## HfCu2 (P6/mmm), (11-22) surface
r2SCAN meta-GGA results
surface energy per unit area: 1.92 J m-2

## SnPtMg(2 1 1) surface (F-43m)
r2SCAN meta-GGA results
surface energy per unit area: 1.17 J m-2

## ZnRb2I4(0 1 0) surface (P21/m)
r2SCAN meta-GGA results
surface energy per unit area: 0.09 J m-2

## cubic pyrochlore Y2Ge2O7(1 1 0) surface
DFT (PBEsol) results
remark: may be polar
surface energy per unit area: 1.58 J m-2

## Al14P8Te9(1 0 1) surface (P21)
r2SCAN meta-GGA results
remark: perhaps lowered by a distortion
surface energy per unit area: 0.39 J m-2

## FeLiO2(10-11) surface (P63mc)
r2SCAN meta-GGA results
surface energy per unit area: 1.04 J m-2

## RhAlLa2O6(1 0 0) surface (P21/c)
r2SCAN meta-GGA results
surface energy per unit area: 1.62 J m-2

## β-HfB2O5(0 1 0) surface
DFT (PBEsol) results
surface energy per unit area: 1.24 J m-2

## VTaO5(1 1 -1) surface (C2/c)
r2SCAN+U+rVV10 results
remark: may be polar
surface energy per unit area: 0.93 J m-2

## Ir5Ge2B(0 0 1) surface (I4/mcm)
r2SCAN meta-GGA results
surface energy per unit area: 0.46 J m-2

## OsIrSbTeSeS(1 0 0) surface (Pc)
r2SCAN meta-GGA results
surface energy per unit area: 1.08 J m-2

## Zn3CdTe4(1 0 0) surface (P-43m)
r2SCAN+rVV10 results
surface energy per unit area: 0.50 J m-2

## Hg2Ag2Zr15Sb(1 0 1) surface (P42/m)
r2SCAN+rVV10 results
surface energy per unit area: 2.02 J m-2

## YbCl2(01-13) surface (P-3m1)
r2SCAN+rVV10 results
remark: perhaps lowered by a distortion
surface energy per unit area: 0.29 J m-2

## W4KN5(0 0 1) surface (P4/mmm)
r2SCAN+rVV10 results
surface energy per unit area: 0.77 J m-2

## Ti4Ge3(1 0 0) surface (I-43d)
DFT (PBEsol) results
surface energy per unit area: 2.01 J m-2

## U2Zr6P9 (P-31m), (2-1-12) surface
r2SCAN meta-GGA results
surface energy per unit area: 0.87 J m-2

## Al4Sb3As(1 0 0) surface (Pmn21)
r2SCAN+rVV10 results
surface energy per unit area: 0.72 J m-2

## ZrTl (Cmcm), (010) surface
r2SCAN meta-GGA results
surface energy per unit area: 0.88 J m-2

## Mg17Si12(1 1 0) surface (I-43m)
r2SCAN meta-GGA results
surface energy per unit area: 0.44 J m-2

## SnMgCu2Te4(1 0 1) surface (I-42m)
r2SCAN+rVV10 results
surface energy per unit area: 0.53 J m-2

## PON(1 0 1) surface (I212121)
r2SCAN meta-GGA results
remark: may be polar
surface energy per unit area: 2.02 J m-2

## AgScS2 (P3m1), (01-11) surface
r2SCAN meta-GGA results
surface energy per unit area: 0.46 J m-2

## ZrAgYF8(0 1 1) surface (C2/c)
r2SCAN meta-GGA results
surface energy per unit area: 0.53 J m-2